Calculated properties

Li4MgCdAs2Te(11-20) slab (space group P3m1) / r2SCAN+rVV10 / surface energy: 0.7 J/m²
Cu12Ga (space group R-3) / r2SCAN / density: 9.14 g/cm³ / energy above competing phases: 2 meV/atom / cohesive energy: 3.84 eV/atom / states at Fermi level: 0.28 per eV per atom
calcium phosphide (Ca3P2) (space group Ia-3), Na_Ca center / r2SCAN, against HSE06's band edges / defect's acceptor level, above the valence-band top: 0.77 eV / peak energy of the acceptor's emission: 1.49 eV / defect's classical barrier to capture: 1.72 eV
BaSnAs2 (space group I4/mcm) / HSE06 with spin-orbit coupling / theoretical band gap: 0.1 eV